| crystal | space group | system | method | remark | result |
|---|---|---|---|---|---|
| gas-phase dissociative electron attachment e⁻ + Si(GeH3)(OMe)3 → Si(GeH3)(OMe)2⁻ + OCH3 | - | - | ωB97M-V//ωB97X-D3(BJ) | not checked against measurements | thermochemical threshold energy at 0 K 3.30 eV |
| gaseous MoCp2 | - | name: bis(cyclopentadienyl)molybdenum | B2GP-PLYP-D3(BJ)//ωB97X-D3(BJ) | this method's mean absolute error is over its lab check's limit | adiabatic ionization energy 5.90 eV |
| CH2CH* + O* → C2H2* + OH* on W(110) | - | - | rev-vdW-DF2 | not checked against measurements | reaction energy (each species adsorbed separately) -0.02 eV |
| reaction Rh(cod)(Cp)* → Rh(cod)* + (Cp)* on Rh(111) precovered with 5.1 O per nm² | - | 1.57 nm² cell, cod: 1,5-cyclooctadiene | optB88-vdW//rev-vdW-DF2 | the same calculation in rev-vdW-DF2 missed its lab check on clean surfaces' barriers; the saddle is mainly another motion than the bond's breaking | activation barrier from the adsorbed reactant 0.46 eV |
| an isolated pair of neutral B and K atoms | - | lowest electronic state found, relative to the separate atoms | scalar-relativistic Hartree-Fock | not checked against measurements | interaction energy (2.2 Å apart) 0.361 eV |
| an isolated pair of neutral He and Ar atoms | - | lowest electronic state found, spin-unrestricted | scalar-relativistic r2SCAN | - | expectation value of S² (0.25 Å apart) 0.11; expectation value of S² (0.3 Å apart) 0.00; expectation value of S² (0.35 Å apart) 0.00; expectation value of S² (0.4 Å apart) 0.00; expectation value of S² (0.45 Å apart) 0.00; expectation value of S² (0.5 Å apart) 0.00 |
| the (221)[1-10] symmetric tilt grain boundary in β-Sn | - | - | r2SCAN | this method missed its lab check; r2SCAN puts another bulk phase lower; the boundary is a wide layer | grain boundary energy 0.251 J/m²; excess volume per area 0.42 Å |
| bare (110) face of molybdenum | - | reaction [C5H14NSi]* + Mo(NtBu)2(NMe2)2 → NMe2* + [C5H14NSi]Mo(NtBu)2(NMe2)* (Mo(NtBu)2(NMe2)2 = bis(tert-butylimido)bis(dimethylamido)molybdenum) at a full inhibitor layer of (dimethylamino)trimethylsilane (bound by SiMe3(NMe2) → SiC5H14N* + ½ H2; 2.0 per nm²), in-plane cell area 1.54 nm², pressure of the gas 10 Pa | transition-state theory on r2SCAN+rVV10 | not checked against measurements; the product can fall back, so it assumes a further step that takes 1 s; with estimated vibrations | log10 of the net rate per site in s⁻¹, ignoring competing reactions (150 °C) -7.7; log10 of the net rate per site in s⁻¹, ignoring competing reactions (250 °C) -9.7; log10 of the net rate per site in s⁻¹, ignoring competing reactions (350 °C) -11.2 |
| a free-standing (111) film of 5 cation layers cut from monoclinic (P21/c) Hf0.5Zr0.5O2 | - | Hf and Zr in alternate planes, with 4 × (O replaced by 2 F) on each face per 49 Å² cell | r2SCAN+rVV10 | not checked against measurements | surface energy (mean of both faces, relative to the crystal and free HF and H2O at 0 K) -0.78 J/m2; energy relative to the bulk monoclinic (P21/c) phase and free HF and H2O at 0 K -238.8 meV per cation; energy change from the bare film (per O replaced by 2 F, taking up HF and giving off H2O, negative if favorable) -1.853 eV; magnitude of the difference between its faces' vacuum levels 0.20 eV; change in ionisation energy from the bare film (from the bulk band edge, mean of both faces) 2.49 eV |
| cyclo[C(C(CH3)2)CHCHC(CH3)(O)CHCH] adsorbed on Ru(10-11) | - | - | rev-vdW-DF2 | this method missed its lab check | formation energy (against CH4(g), H2O(g) and H2(g)) 6.31 eV |
| gaseous CH2Br⁻ | - | singlet, anion of: bromomethyl radical | ωB97X-D3(BJ) | - | Hirshfeld charge on the C atom -0.51 e; Hirshfeld charge on each H atom -0.04 e; Hirshfeld charge on the Br atom -0.40 e |
| A-La2O3 | - | missing La atom, total magnetization (μB): 1 for q = 0, 0 for q = -1, metastable minimum for q = 0 | HSE06 | the same atoms are lower as another defect; such values missed their lab check | effective phonon energy (charge 0, along the 0/-1 configuration coordinate) 20 meV; relaxation energy (charge -1, from the geometry of charge 0) 1.20 eV; Huang Rhys factor (charge -1, from the geometry of charge 0) 41; effective phonon energy (charge -1, along the 0/-1 configuration coordinate) 24 meV; emission width at 0 K (electron capture at charge 0) 0.47 eV |
| x = 1.5 composition of a-SiOₓ modeled by Si44O66 | - | reaction Si-O + H2O → Si-OH + H-O of one molecule with one Si-O bond, at one 1.63 Å bond picked for a low product, with the attacked Si bonded to 4 O, and the leaving O to 2 Si at an angle of 153° to the bond, at the transition state | r2SCAN+rVV10 | the glass is a bond-switching model | Bader charge of the attacked Si 3.27 e; Bader charge of the leaving O -1.54 e; Bader charge of the molecule's O -1.39 e; Bader charge of the transferred H 0.65 e |
| gas-phase WF5Cl fragmenting into WF5 and atomic chlorine | - | - | B2GP-PLYP-D3(BJ)//ωB97X-D3(BJ) | not checked against measurements | bond dissociation energy at 0 K 3.32 eV |
| NiAl | Pm-3m | In on Al's site | LAK + defect scattering theory | not checked against measurements | residual resistivity in the dilute limit 0.390 μΩ cm per at.% |
| gaseous SiH(NEt2)2 | - | name: bis(diethylamido)hydridosilicon | ωB97M-V without VV10//ωB97X-D3(BJ) | - | dipole moment 1.34 D |
| gaseous SiMe2(OSiMe3)2 | - | name: octamethyltrisiloxane | binary-encounter-Bethe (BEB) theory on Hartree-Fock orbitals with an ωB97M-V threshold | not checked against measurements | total electron-impact ionization cross section at 70 eV 33.6 Å²; total electron-impact ionization cross section at 100 eV 32.9 Å²; total electron-impact ionization cross section at 200 eV 26.1 Å²; total electron-impact ionization cross section at 500 eV 15.3 Å²; total electron-impact ionization cross section at 1000 eV 9.26 Å² |
| gas-phase negative ion formation via e⁻ + SiClBr2I → SiClBr2 + I⁻ | - | - | PBE0-D3(BJ)//ωB97X-D3(BJ) | not checked against measurements | thermochemical threshold energy at 0 K 0.00 eV |
| scandium-doped wurtzite GaN (41.7% of cation sites) with dopants only in alternate basal planes | - | homogeneous ferroelectric switching via the layered hexagonal (h-BN-like) state, Ga28Sc20N48 supercell, zero external stress | PBEsol | not checked against measurements | switching barrier 137.4 meV per formula unit; energy of the reversed state relative to the start, with the dopants left in place 0.2 meV per formula unit |
| atomic Cl adsorbed on Ni/Si-terminated NiSi(111) precovered with 1.9 (Cp) per nm² | - | surface cell area 1.54 nm² | rev-vdW-DF2 | this method missed its lab check on clean surfaces; the clean surface's cell may differ in width | change in adsorption energy from the clean surface (positive if weaker) -0.13 eV |
| vacant O site in a stack of (010)-oriented monoclinic ZrO2 between TiN(001) contacts with 5.5×10¹⁴ more O atoms per cm² | - | d = 2.0 Å from the electrode's outermost plane, interface 2, 1 Ti + 2 Zr coordination, 9.2×10¹³ cm^-2 | LAK | one site in one model; the defect moves or rebonds away from this site; includes a wider rearrangement of the stack; not checked against measurements | formation energy at the electrode's Fermi level (against O2 molecules) 2.74 eV; scavenging energy to move this site's O into the electrode (negative if favourable) (on an inner site of the electrode's N, which is pushed towards the interface or into it) 2.05 eV; scavenging energy to move this site's O into the electrode (negative if favourable) (in a vacancy of N that the electrode already has) -1.99 eV; energy to move this site's O to the nearer interface (negative if favourable) 0.78 eV |
| diamond cubic Si | - | Re interstitial, charge state -1, S = 1, approximately T_d symmetry | PBEsol on HSE06 geometries | sensitive to the k-mesh | net spin on all the Re atoms 0.30 electrons; net spin on all the Si atoms 1.70 electrons |
| bixbyite In2O3 | - | missing In atom next to the H interstitial, minimum-energy configuration at every charge state | r2SCAN | not checked against measurements | relaxation volume (charge -2, Fermi level at the valence band top) 2.2 Å³; relaxation volume (charge -2, Fermi level at the conduction band bottom) -8.6 Å³; slope of the formation energy with tensile biaxial strain in the (001) plane (charge -2, Fermi level at the valence band top, minimum over orientations) -61 meV/%; slope of the formation energy with tensile biaxial strain in the (001) plane (charge -2, Fermi level at the valence band top, maximum over orientations) 14 meV/%; slope of the formation energy with tensile strain under uniaxial stress along [110] (charge -2, Fermi level at the valence band top, minimum over orientations) -29 meV/%; slope of the formation energy with tensile strain under uniaxial stress along [110] (charge -2, Fermi level at the valence band top, maximum over orientations) 36 meV/% |
| cubic HfN | #225 | H at a vacancy trap on the Hf sublattice, H coordinated by 1 N | RPBE on rescaled r2SCAN geometries | not checked against measurements | binding energy of interstitial H to the vacancy (positive if they attract, without zero-point energy) 0.33 eV; binding energy of interstitial H to the vacancy (positive if they attract, with zero-point energy from r2SCAN) 0.32 eV |
| hydroxylated monoclinic HfO2(001) with 7.6 bridging OH/nm² | - | reaction O-H* + SiMe3(NMe2) → O-SiMe3* + HNMe2 (first ligand exchange), 1.06 nm² surface cell | r2SCAN+rVV10 | - | H-N distance at the transition state (a bond that the reaction forms) 1.03 Å; Si-O distance at the transition state (a bond that the reaction forms) 2.07 Å; O-H distance at the transition state (a bond that the reaction breaks) 2.06 Å; Si-N distance at the transition state (a bond that the reaction breaks) 1.92 Å; lower bound on the transition state's imaginary frequency 41 cm-1 |
| amorphous-phase InGaZnO4 | - | O atom (bonded to 1 In, 1 Ga and 1 Zn; 2.93 Å from the defect) at an O vacancy (charge 0; the missing O was bonded to 1 In, 2 Ga and 1 Zn; nearest metals In at 1.6 Å, Zn at 2.0 Å, Ga at 2.3 Å, Ga at 2.5 Å and Ga at 2.8 Å) | r2SCAN | not checked against measurements; a learned potential made the glass; with the core hole its sign may differ | initial-state O 1s binding-energy shift (relative to its element's mean in the defect-free film) -0.22 eV; initial-state O 1s binding-energy shift (relative to the same atom without the defect) 0.06 eV |
| electron-impact fragmentation of MoH2F2 gas into a rearranged MoH2F⁺ cation and the atomic anion F⁻ | - | - | B2GP-PLYP-D3(BJ)//ωB97X-D3(BJ) | not checked against measurements; a ground state's spin is unsure | thermochemical threshold energy at 0 K 10.11 eV |
| w-AlN | - | Ge atom occupying an Al lattice site next to a Si atom occupying an Al lattice site, minimum-energy configuration at every charge state | HSE06 | the pair may not be bound; not checked against measurements | lowest principal value of the elastic dipole (positive if it expands the crystal) (charge +2, Fermi level at the valence band top) -10.4 eV; middle principal value of the elastic dipole (positive if it expands the crystal) (charge +2, Fermi level at the valence band top) -10.3 eV; highest principal value of the elastic dipole (positive if it expands the crystal) (charge +2, Fermi level at the valence band top) 9.3 eV |
| cubic Cu | #225 | atomic selenium adsorbed on the (111) surface, unreconstructed, with the A step (close-packed, with a square microfacet), on the vicinal (557) surface with terraces 12.4 Å wide, one Se per 7.6 Å of step, with Se at the step, bonded to 1 Cu of the step's foot, 2 Cu of the terrace and 1 Cu of the step's edge | PBEsol | - | height above the unrelaxed step edge -0.16 Å; offset from the unrelaxed step edge towards the lower terrace 2.60 Å; shortest Se-Cu distance 2.34 Å |
| gas-phase dissociation PH2(OSiMe3) → PH2 + OSiMe3 | - | - | ωB97M-V//ωB97X-D3(BJ) | not checked against measurements | bond dissociation energy at 0 K 3.99 eV |
| amorphous indium gallium zinc oxide with an atomic ratio of In:Ga:Zn = 1:1:4 | - | random atom, pristine structure | HSE06 ΔSCF on r2SCAN geometries | not checked against measurements; a learned potential made the glass | core-level Ga 2p binding-energy shift (relative to its element's mean in the defect-free film, mean over 8 sites) 0.04 eV; core-level Ga 2p binding-energy shift (relative to its element's mean in the defect-free film, lowest of 8 sites) -0.25 eV; core-level Ga 2p binding-energy shift (relative to its element's mean in the defect-free film, highest of 8 sites) 0.47 eV; scatter (1σ) of the core-level Ga 2p binding-energy shift (over 8 sites) 0.23 eV; core-level In 3d binding-energy shift (relative to its element's mean in the defect-free film, mean over 8 sites) -0.01 eV; core-level In 3d binding-energy shift (relative to its element's mean in the defect-free film, lowest of 8 sites) -0.32 eV |
| second transition state in the aqueous cleavage of the Ge-O bond of GeCl2(OH)-OGeH3 (a cluster model of GeO2) by H2O2 (keeping its O-O bond) | - | 3 further explicit waters, etchant at 1 mol/L, associative path; at this point: H transfer | ωB97M-V/SMD//B3LYP-D4 | - | Ge-O Wiberg bond order (bond to the leaving group) 0.56; intrinsic atomic orbital charge on the central Ge 1.43 e; intrinsic atomic orbital charge on the leaving O -0.84 e |